Calculated properties

When gaseous GaHFCl (name: chlorofluorohydridogallium) is calculated with G0W0@ωB97X-D3(BJ)//ωB97X-D3(BJ) (remark: not checked against measurements), the binding energy of occupied level 8 (counted from the highest, with levels of like energy grouped) is 25.2 eV, the binding energy of occupied level 9 (counted from the highest, with levels of like energy grouped) is 28.1 eV, the binding energy of occupied level 10 (counted from the highest, with levels of like energy grouped) is 28.1 eV and the binding energy of occupied level 11 (counted from the highest, with levels of like energy grouped) is 35.8 eV.
We ran HSE06 hybrid DFT on a technetium substitutional on silicon in 4H-CSi (P6<sub>3</sub>mc) (4H polytype, charge +1, spin 1, on the quasi-cubic site of Si, about C3v symmetry, nucleus: Tc with 4 C at 1.97 to 1.99 Å, part of the defect and with the most spin) (remark: transition-metal guests' couplings missed their lab check; the orbital term is left out, and may be large) and found that its isotropic ⁹⁹Tc hyperfine coupling a is -223 MHz and its axial ⁹⁹Tc hyperfine coupling b (A∥ = a + 2b) is 9.47 MHz.
We ran HSE06 on r²SCAN geometries on an O atom (bonded to 3 In and 1 Ga at 1.93 to 2.33 Å) in amorphous In-Ga oxide (In:Ga = 1:2) (defect-free, quenched sample 8) (remark: such values missed their lab check; a learned potential made the glass) and found that its quadrupole coupling C_Q of ¹⁷O is 2.49 MHz.
We ran transition-state theory with Eckart tunneling on r²SCAN-D4//ωB97X-D3(BJ) on the gas-phase protolysis SiH(N(CH3)2)3 + HCOOH → Si(N(CH3)2)3(OCHO) + H2 (remark: the same calculation in ωB97M-V missed its lab check on rates) and found that its log10 of the rate constant in cm³ molecule⁻¹ s⁻¹ (100 °C, high-pressure limit) is -28.7, its log10 of the rate constant in cm³ molecule⁻¹ s⁻¹ (200 °C, high-pressure limit) is -25.9, its log10 of the rate constant in cm³ molecule⁻¹ s⁻¹ (300 °C, high-pressure limit) is -24.1 and its log10 of the rate constant in cm³ molecule⁻¹ s⁻¹ (400 °C, high-pressure limit) is -22.8.
When the reaction Rh(MeCp)(chd)* → Rh(MeCp)* + chd* on Rh(111) precovered with 7.6 O per nm² (1.57 nm² cell, chd: 1,3-cyclohexadiene) is calculated with harmonic transition-state theory on RPBE//rev-vdW-DF2 (remark: includes a transfer of charge that depends on the cell, and is probably overstated; the layer has a lower arrangement that the search missed; the search may have missed a lower arrangement of the layer; DFT didn't follow the whole path; may be too fast, as any rise to the separated fragments isn't counted), the log10 of the forward rate constant in s⁻¹ (200 °C) is -2.8, the log10 of the forward rate constant in s⁻¹ (300 °C) is -0.3 and the log10 of the forward rate constant in s⁻¹ (400 °C) is 1.5.
We ran HSE06 hybrid DFT on a Si vacancy near the SiO<sub>2</sub>/relaxed Si<sub>0.25</sub>Ge<sub>0.75</sub>(001) interface (8.0 angstroms inside the Si<sub>0.25</sub>Ge<sub>0.75</sub> from interface 1, at a site with 3 Ge and 1 Si bonds) (remark: one site in one model) and found that its net spin moment (charge state -4) is 0.00 μB and its shortest distance across the vacancy, Ge-Ge (charge state -4) is 3.04 Å.
We ran DD-RSH-CAM on Cd on Mg's site in MgAl2O4 spinel (Fd-3m) and found that its zero phonon line (electron capture at charge +1) is 7.74 eV, its relaxation energy (electron capture at charge +1) is 1.35 eV, its mean phonon energy (electron capture at charge +1) is 80 meV, its lower bound on the Huang Rhys factor (electron capture at charge +1) is 16.8, its classical barrier to nonradiative capture (electron capture at charge +1) is 7.56 eV and its emission peak if radiative (electron capture at charge +1) is 6.39 eV.
We ran r2SCAN meta-GGA on an ordered alloy with tungsten at a site fraction x = 1/16 on the copper sublattice of Cu (Fm-3m) (neutral Cu<sub>15</sub>W cell with Im-3m symmetry, [110] tension, lateral contraction and shears free to relax) and found that its strain energy (at 8.1% tensile strain) is 19.6 meV/atom, its strain energy (at 8.8% tensile strain) is 21.4 meV/atom and its strain energy (at 10% tensile strain) is 24.7 meV/atom.
We ran PBEsol (partly with r²SCAN force constants) + T-matrix and Boltzmann transport on a carbon substitutional on oxygen in corundum (Al<sub>2</sub>O<sub>3</sub>) (neutral defect with 2 unpaired electrons, directionally averaged) (remark: the same calculation in r2SCAN missed its lab check; leaves out scattering by the defect's spin or reorientation) and found that its lattice thermal conductivity at 300 K (1e17 defects/cm³) is 36.5 W/(m K), its lattice thermal conductivity at 300 K (1e18 defects/cm³) is 36.4 W/(m K), its lattice thermal conductivity at 300 K (1e19 defects/cm³) is 36.2 W/(m K), its lattice thermal conductivity at 300 K (1e20 defects/cm³) is 34.1 W/(m K) and its lattice thermal conductivity at 300 K (1e21 defects/cm³) is 25.0 W/(m K).
When initially unpassivated gold (111) surface with chlorine adsorbed to an areal density of 6.9 atoms/nm² (surface unit cell of 0.87 nm²) is calculated with rev-vdW-DF2//r²SCAN+rVV10 (remark: a rebuilt layer, which a real surface needn't reach; r2SCAN+rVV10 missed its lab check on level shifts), the work function is 6.20 eV and the change in work function from the unmodified surface is 0.75 eV.
When the reaction in which H2O2 in water oxidizes the aluminum–antimony bond of the AlSb model cluster AlCl2(H2O)-SbH2 (3 extra explicit H2O, [etchant] = 1 M, multistep oxidation pathway) is calculated with B3LYP-D4/C-PCM (remark: this method missed its lab check; the metal has fewer neighbors than in many solids, so may react far more easily than its film; the metal may hold too few waters; ωB97M-V's barriers on metals are below measured ones), the Gibbs energy rise at 25 °C (between the two points that set ωB97M-V's barrier) is 27.4 kJ/mol.
When the gas-phase ion-pair formation e⁻ + Bi(NMe2) → Bi⁻ + NMe2⁺ (rearranged) + e⁻ is calculated with CCSD(T)//ωB97X-D3(BJ) (remark: not checked against measurements; a ground state's spin is unsure), the thermochemical threshold energy at 0 K is 6.17 eV.